DFT results

At the HSE06 hybrid DFT level, In₂Al₂NP₃ in Pmm2 (-1.5% uniaxial deformation along [010]) shows a computed minimum direct energy gap of 0.930 eV, a strain-induced change in total energy of 2.007 meV per atom and a uniaxial tensile stress (negative in compression) of -2.168 GPa.